compound, space group, system, method, remark, result
a-HfO2 slab with 6.7 surface OH per nm², -, "reaction [C11H19O2]* + HfCl4 → Cl* + [C11H19O2]HfCl3* at a full inhibitor layer of 2,2,6,6-tetramethyl-3,5-heptanedione (enol) (bound by Hthd + OH* → C11H19O2* + H2O; 1.7 per nm²), 1.19 nm² surface unit cell, gas-phase pressure of 10 Pa", transition-state theory on optB88-vdW//r²SCAN+rVV10, not checked against measurements; an unconfirmed saddle; one patch of a glass that a learned potential made; with estimated vibrations, "Arrhenius activation energy of the reaction from the adsorbed state (250 °C) 0.41 eV; log10 of the rate constant of the reaction from the adsorbed state in s⁻¹ (250 °C) 7.5; log10 of the forward rate per site in s⁻¹, ignoring the reverse reaction (250 °C) -0.3"
H-terminated Ru(0001) with one H atom in every fcc hollow, -, "MoCl5 adsorbed, simulation cell cross-section 1.01 nm²", r²SCAN+rVV10, not checked against measurements; crowded by its periodic images; the adsorbed molecule is an ion, molecular adsorption energy (negative if bound) -0.83 eV
bare Co(0001), -, "MoOCl4 adsorbed, 0.84 nm² cell", r²SCAN+rVV10, the adsorbed molecule has a nearly broken bond, shortest distance from the molecule's Mo to the surface's Co 2.47 Å; shortest distance from the molecule's O to the surface's Co 1.95 Å; shortest distance from the molecule's Cl to the surface's Co 2.33 Å; elongation of the molecule's most stretched Mo-Cl bond on adsorption 22 %; net Bader charge of the adsorbed molecule -1.73 e
"SiMe4 adsorbed on dried amorphous SiO2, with strained, exposed Si and 1.4 free OH per nm²", -, "coverage 0.69 × 10¹⁴ cm⁻², molecular state", RPBE-D3//r²SCAN+rVV10, "the same calculation in r2SCAN+rVV10 missed its lab check; one small patch, and a learned potential made the glass; the surface is metastable, as it has a lower form", adsorption energy (negative if bound) -0.45 eV
Ir(CH2CHCH2)(ads) → Ir(CH2CHCH)(ads) + H(ads) on Si-terminated IrSi(011) (axes b < a < c), -, -, RPBE//rev-vdW-DF2, "the barrier may be too low, as DFT didn't follow the whole path", activation barrier from the adsorbed reactant 1.62 eV
isolated Mn⁰–Pd⁰ atom pair, -, "head-on impact, CM-frame energies, lowest electronic state obtained", scalar-relativistic ωB97M-V, not checked against measurements, distance of closest approach (at 1000 eV) 0.602 Å; distance of closest approach (at 3000 eV) 0.4227 Å
CuAl2, I4/mcm, "Ag diffusion via vacancies, substituting for Al, as a complex with a vacant Al site", r2SCAN meta-GGA, -, Bader charge of Ag (in the lowest state) -0.27 e; magnetic moment of Ag (in the lowest state) 0.0 μB; relaxation volume (in the lowest state) -3.5 Å³; shortest Ag-Cu distance (in the lowest state) 2.76 Å; shortest Ag-Al distance (in the lowest state) 2.90 Å
hydrogen-terminated silicon (110) with one hydrogen atom on each outermost silicon atom, -, "F atom (bonded to Si of the surface; one of 2 alike) of reacted XeF2 (split into Xe (with no bond to the surface) and 2 × F (on Si)), 0.80 nm⁻² coverage", PBEsol ΔSCF on r²SCAN+rVV10 geometries, not checked against measurements; other products may be lower, core-level F 1s binding-energy shift (relative to F bonded to Xe in gaseous XeF2) -1.46 eV